formula & symmetry & system & functional & onset of empty d states above E_C in HSE06-based G0W0 [eV] \\
\hline
Mg2VO3 & P-3m1 & start: HSE06 & spin-polarised G0W0@HSE06 & 1.25 \\
Ge2MoO6 & C2/c & - & spin-polarised G0W0@HSE06 & 0.00 \\
ZrMoO4 & I41/amd, tetragonal & - & spin-polarised G0W0@HSE06 & 0.00 \\
SnV2O6 & C2/m, monoclinic & - & spin-polarised G0W0@HSE06 & 0.00 \\